{"compound": "tetragonal Pt6ReCr", "space_group": "P4/mmm, tetragonal", "method": "PBEsol+SOC", "total magnetic moment per atom [μ_B/atom]": 0.51}
{"compound": "orthorhombic Al3Ni3Co2", "space_group": "Amm2, orthorhombic", "system": "at 2.5 GPa", "method": "GGA-PBEsol", "total magnetic moment per atom [μ_B/atom]": 0.13}
{"compound": "triclinic Ga2MnS2Se2", "space_group": "P1, triclinic", "method": "r²SCAN", "total magnetic moment per atom [μ_B/atom]": 0.71}
{"compound": "orthorhombic IrMn3Ti2Hf2", "space_group": "Pmmm, orthorhombic", "system": "+0.8% biaxial strain in the (100) plane", "method": "r²SCAN", "remark": "doubtful", "total magnetic moment per atom [μ_B/atom]": 0.18}